DFT results

| compound | space group | method | remark | ΔEf [eV atom⁻¹] |
|---|---|---|---|---|
| Hf5Co | Cmmm, #65 | HSE06 | doubtful: it includes the strain energy of another functional's geometry | 0.25 |
| Hf4Zr2FeAs2 | Amm2, #38 | SevenNet-0 (machine-learned potential) | - | -0.64 |